Simulation summary

Compound & System & Functional & Remark & log10 of the Cu(111)/SiOCH uptake rate ratio at 250 °C & log10 of the Cu(111)/SiOCH uptake rate ratio at 350 °C \\
\hline
bare Cu(111) versus methylated amorphous SiO2 (a model of SiOCH), with 2.8 Si-CH3 and 1.4 OH per nm² & initial uptake of bis(cyclopentadienyl)ruthenium after the inhibitor butylphosphonic acid (100 Pa; a layer with a one-molecule gap in each cell wherever it stays, which leaves SiOCH with none), precursor at 10 Pa & transition-state theory on optB88-vdW//r2SCAN+rVV10 (no better than guessing on published processes) & r2SCAN+rVV10 missed its lab check on sticking probabilities; first steps on ideal surfaces, not a film's selectivity; one patch of a glass that a learned potential made; the slab may have a lower form; this approach missed its lab check on selectivity; uptake on Cu(111) is rough; uptake on SiOCH may be too low & -16.0 & -13.4 \\